Ca5O15V4 (space group P321, no. 150) by DD-RSH-CAM -> calculated DD-RSH-CAM Eg(min. direct) − Eg(fundamental) 0.03 eV
Na4P2Se6 (space group C2/m, no. 12) by r2SCAN+rVV10 -> average volume per atom 25.4 A^3/atom
B6Nb8Si3W7 (space group I4/mcm, no. 140) by r2SCAN -> shear modulus of elasticity 179 GPa, Young's modulus E 440 GPa
Ba4Nb4O13Ti2 (space group Fmm2, no. 42), (100) surface plane by r2SCAN -> workfunction 0.92 eV